DFT results

## M6C-type W₃Fe₃C
r²SCAN, with independent particles results
film extinction coefficient at 193 nm: 2.31
film refractive index at 193 nm: 1.77
absorber thickness for OD = 3 at λ = 193 nm: 46 nm

## hexagonal Zr₅Sn₃B (P6₃/mcm, no. 193)
r²SCAN, with independent particles results
film extinction coefficient at 193 nm: 2.56
film refractive index at 193 nm: 1.81

## hexagonal GdIrIn (P6̄2m, no. 189)
r²SCAN, with independent particles results
film extinction coefficient at 193 nm: 1.82
film refractive index at 193 nm: 1.44
absorber thickness for OD = 3 at λ = 193 nm: 60 nm

## tetragonal Y₅InTe₄ (I4/m, no. 87)
r²SCAN+rVV10, with independent particles results
film extinction coefficient at 193 nm: 2.05
film refractive index at 193 nm: 1.87

## monoclinic BaAu₂Cd₃ (C2/m, no. 12)
r²SCAN, with independent particles results
film extinction coefficient at 193 nm: 1.23
film refractive index at 193 nm: 0.78

## hexagonal NaRh₆Sb₄ (P6̄m2, no. 187)
r²SCAN+rVV10, with independent particles results
film extinction coefficient at 193 nm: 1.56
film refractive index at 193 nm: 1.64

## cubic Sc₃MgN (Pm3̄m, no. 221)
r²SCAN, with independent particles results
film extinction coefficient at 193 nm: 1.69
film refractive index at 193 nm: 1.13
absorber thickness for OD = 3 at λ = 193 nm: 66 nm

## BaMg4Tl2 (P42/mnm)
r²SCAN, with independent particles results
film extinction coefficient at 193 nm: 1.52
film refractive index at 193 nm: 0.39